DFT results

| Crystal | Space group | Method | Remark | Magnetic moment [μB/atom] |
|---|---|---|---|---|
| intermetallic Mg2RuSn | F-43m | r²SCAN | - | 0.00 |
| scandium titanium oxide (Sc2TiO5) | Cc | r2SCAN+rVV10 | - | 0.00 |
| Sc2Cr4Ge5 | Ibam | r²SCAN | - | 0.00 |
| double perovskite LiLa2SbO6 | - | r²SCAN | - | 0.00 |
| uranium osmium iridium boride (U2Os4Ir2B) | I4/mmm | r²SCAN | - | 0.12 |
| LiNiPO4 | Imma | r2SCAN+U | - | 0.00 |
| neodymium magnesium telluride (NdMg4Te5) | P-6m2 | r2SCAN+rVV10 | 4f moments left out; the magnetic order is undecided | 0.10 |
| intermetallic CsTi4Hg4 | Cmmm | r²SCAN | - | 0.00 |